Simulation summary

compound & case & method & remark & result \\
\hline
ZrO$_2$ in the tetragonal P42/nmc phase & in-plane lattice fixed to the polar phase's (011) plane at -1% biaxial strain, most stable orientation of this phase & r2SCAN+rVV10 & - & effective coordination of Zr atoms 6.6; average bond length of Zr 2.152 angstrom; effective coordination of O atoms 3.3; average bond length of O 2.152 angstrom \\
tetragonal (P42/nmc) ZrO2 with Se on 1.56% of the anion sites & Zr$_{32}$O$_{63}$Se cell at its equilibrium lattice parameters & r2SCAN+rVV10 & the tetragonal cell is distorted, and is tetragonal only on average & effective coordination of Zr atoms 6.3; average bond length of Zr 2.143 angstrom; effective coordination of O atoms 3.2; average bond length of O 2.144 angstrom; effective coordination of Se atoms 3.9; average bond length of Se 2.570 angstrom \\
non-polar orthorhombic (Pbcn) HfO2 with Zr on 50% of the cation sites, with the dopants filling adjacent cation planes in turn, normal to the polar phase's b axis & stress-free, Hf16Zr16O64 cell & r2SCAN+rVV10 & - & effective coordination of Zr atoms 5.8; average bond length of Zr 2.098 angstrom; effective coordination of Hf atoms 5.8; average bond length of Hf 2.080 angstrom; effective coordination of O atoms 2.9; average bond length of O 2.088 angstrom \\
perovskite compound BaZrO$_3$ & epitaxial (110) film, 0% in-plane biaxial strain, C2/c symmetry & r2SCAN+rVV10 & not checked against measurements; its symmetry isn't settled & Zr-site ECoN 6; largest zirconium shift from the ideal position 0.00 angstrom; largest oxygen shift from the ideal position 0.09 angstrom \\
wz-Al$_{0.75}$Sc$_{0.25}$N:Zn,Zr with 2.08% Zn and 2.08% Zr as percentages of all cation sites & fully relaxed, single Al$_{34}$Sc$_{12}$ZrZnN$_{48}$ SQS & r2SCAN+rVV10 & - & effective coordination of Zr atoms 4.0; average bond length of Zr 2.072 angstrom; effective coordination of N atoms 3.8; average bond length of N 1.935 angstrom \\
monoclinic ZrO$_2$ (P21/c) missing 1.56% of its O atoms, with the resulting vacancies uncompensated & lattice-matched to the (111) plane of the polar phase at 0% biaxial strain, in its own lowest-energy orientation, Zr$_{32}$O$_{63}$ supercell & r2SCAN+rVV10 & the monoclinic phase is strongly distorted & effective coordination of Zr atoms 6.1; average bond length of Zr 2.131 angstrom; effective coordination of O atoms 3.2; average bond length of O 2.134 angstrom \\
non-polar orthorhombic (Pbcn) HfO2 with Zr on 25% of the cation sites & stress-free, one quasi-random Hf24Zr8O64 cell & r2SCAN+rVV10 & - & effective coordination of Zr atoms 5.8; average bond length of Zr 2.094 angstrom; effective coordination of Hf atoms 5.9; average bond length of Hf 2.082 angstrom; effective coordination of O atoms 2.9; average bond length of O 2.085 angstrom \\
perovskite compound SrZrO$_3$ & epitaxial (111) film, +2% in-plane biaxial strain, P21/c symmetry & r2SCAN+rVV10 & not checked against measurements & Zr-site ECoN 6; largest zirconium shift from the ideal position 0.00 angstrom; largest oxygen shift from the ideal position 0.44 angstrom \\
Zr-doped t-HfO$_2$ (P42/nmc, 50% Zr on cation sites) & fully relaxed, single Hf$_{16}$Zr$_{16}$O$_{64}$ SQS & r2SCAN+rVV10 & - & effective coordination of Zr atoms 6.7; average bond length of Zr 2.153 angstrom; effective coordination of Hf atoms 6.6; average bond length of Hf 2.141 angstrom; effective coordination of O atoms 3.3; average bond length of O 2.147 angstrom \\
anatase TiO$_2$ with 1 Ti replaced by Zr in a supercell of 8 formula units & (101) thin film, -2% in-plane biaxial strain, Cm symmetry & r2SCAN+rVV10 & not checked against measurements & Zr-site ECoN 5.9; largest zirconium shift from the ideal position 0.09 angstrom; largest oxygen shift from the ideal position 0.20 angstrom \\
Pca21-phase HfO$_2$ with Zr on 75% of cation sites, the Zr dopants taking adjacent cation planes normal to the polar phase's c axis in succession & Zr$_{24}$Hf$_8$O$_{64}$ cell at its equilibrium lattice parameters & r2SCAN+rVV10 & - & effective coordination of Zr atoms 6.8; average bond length of Zr 2.146 angstrom; effective coordination of Hf atoms 6.8; average bond length of Hf 2.134 angstrom; effective coordination of O atoms 3.4; average bond length of O 2.142 angstrom \\
perovskite compound CdZrO$_3$ & fully relaxed, space group R3c & r2SCAN+rVV10 & not checked against measurements & Zr-site ECoN 5.9; largest zirconium shift from the ideal position 0.18 angstrom; largest oxygen shift from the ideal position 0.63 angstrom \\
HfO$_2$:Zr (75 cat%) in the monoclinic P21/c phase & fully relaxed, single Zr$_{24}$Hf$_8$O$_{64}$ SQS & r2SCAN+rVV10 & - & effective coordination of Zr atoms 6.7; average bond length of Zr 2.141 angstrom; effective coordination of Hf atoms 6.8; average bond length of Hf 2.130 angstrom; effective coordination of O atoms 3.4; average bond length of O 2.139 angstrom \\